DFT results

GGA-PBEsol gives Ta<sub>3</sub>NbO<sub>6</sub> (P-1) ([100] axis strained uniaxially by -1.2%) an average electron effective mass of 1.54 m_e.
GGA-PBEsol predicts that NaAs3O4I2 (Amm2) (at 2 GPa) has a calculated direct gap E<sub>g</sub>,dir of 1.313 eV.
DD-r2SCANH predicts that Sr2LaTaO6 (R-3) has a calculated direct gap E<sub>g</sub>,dir of 6.318 eV.
MACE-MPA-0 (machine-learned potential) gives GeSnO<sub>4</sub> (C2) a cell volume per atom of 20.1 A^3/atom.
r2SCAN meta-GGA gives Li2CaMgI6 (R3) (remark: without LO-TO splitting) an ω<sub>max</sub>(Γ) of 250 1/cm.
HSE06 hybrid DFT gives Cd5PbS5Te (P3m1) a cell volume per atom of 28.6 A^3/atom.
GGA-PBEsol predicts that NaCaLaBr<sub>6</sub> (P3) has a formation energy per atom of -2.08 eV/atom.
rVV10 predicts that C<sub>8</sub>H<sub>8</sub>Br<sub>4</sub> (P2<sub>1</sub>/c) (at 2 GPa) (remark: doubtful) has an average electron effective mass of 2.04 m_e.
TM predicts that In3GaO (Pm-3m) has a formation energy per atom of -0.18 eV/atom.
vdW-DF-C09 gives CaPtGa6 (P4/mmm) (+1% biaxial strain in the (001) plane, other dimensions held) an electronic density of states near the Fermi level (within about 0.2 eV) of 0.279 states/eV per atom.
HSE06 hybrid DFT gives Li6WO6 (R-3) (on the lattice of Li6UO6) a calculated direct gap E<sub>g</sub>,dir of 5.017 eV.
r2SCAN meta-GGA predicts that Mo2Nb2CN (P3m1) has an electronic density of states near the Fermi level (within about 0.2 eV) of 0.504 states/eV per atom.
GGA-PBEsol gives Mn<sub>2</sub>CuPd<sub>6</sub> (Fmmm) an electronic density of states near the Fermi level (within about 0.2 eV) of 0.700 states/eV per atom, a degree of spin polarisation around E<sub>F</sub> of 23.49 % and a maximum site-projected spin moment of 3.709 Bohr magnetons.
r2SCAN+rVV10 gives Ca<sub>3</sub>Mg (Cmcm) an electronic density of states near the Fermi level (within about 0.2 eV) of 1.072 states/eV per atom.
PET-OMAD-S (machine-learned potential) predicts that Cu<sub>5</sub>Zn<sub>4</sub>Ga (P4/mmm) has a cell volume per atom of 12.4 A^3/atom.
N12 predicts that GaSCl (P2<sub>1</sub>/m) (remark: doubtful: it includes the strain energy of another functional's geometry) has a ΔE relative to R3m of 1.77 meV per atom.
WC predicts that NbCu<sub>2</sub> (P6/mmm) has an electronic density of states near the Fermi level (within about 0.2 eV) of 0.306 states/eV per atom and a mean Fermi velocity ⟨v<sub>F</sub>⟩ of 5.421 10⁵ m/s.
SevenNet-l3i5 (machine-learned potential) predicts that CuAuSn8 (C222) (-0.8% biaxial strain in the (010) plane) has a ΔE vs. the undeformed cell of 0.459 meV per atom and an average in-plane normal stress (+ tensile, − compressive) of -0.362 GPa.
SCAN+rVV10 gives YWF<sub>6</sub> (Fm-3m) (+0.5% (001) biaxial strain) an electronic density of states near the Fermi level (within about 0.2 eV) of 1.718 states/eV per atom.
DFT-LDA gives Ti3ZrC3 (Cmcm) (on the lattice of Ti3VC3) an electronic density of states near the Fermi level (within about 0.4 eV) of 0.412 states/eV per atom.
HSE06 hybrid DFT gives Rb<sub>2</sub>SrCdSb<sub>2</sub> (P-4m2) a density of 4.318 g/cm^3, an avg. NN distance r<sub>NN</sub> of 3.386 angstrom, a unit-cell parameter a of 5.200 angstrom, a length of lattice vector c of 8.738 angstrom and an average distance from the Sb site to its 4 nearest neighbors of 3.167 angstrom.
r2SCAN+D4 gives C<sub>18</sub>H<sub>14</sub>N<sub>2</sub>S<sub>4</sub> (P2<sub>1</sub>/c) (-0.5% (100) biaxial strain) (remark: doubtful: the result may have an error that comes from the set-up or the analysis) an average electron effective mass of 2.37 m_e.
r2SCAN meta-GGA gives InGa<sub>5</sub>BSb<sub>7</sub> (R3m) a formation energy per atom of -0.06 eV/atom.
r2SCAN meta-GGA predicts that NbMoSnC (P-3m1) has a formation energy per atom of -0.25 eV/atom.